Calculated properties

Calculations on an O vacancy near the interface of amorphous HfO2 on amorphous Al2O3 (0.5 Å into the amorphous HfO2 from interface 2, at a site bonded to 1 Al + 3 Hf) with TASK (remark: one site in one model; a metastable level in HSE06; the same calculation in HSE06 missed its lab check) yield an ε(+1/0) − E_VBM, a-HfO2 of 3.26 eV and an ε(0/-1) − E_VBM, a-HfO2 of 3.88 eV.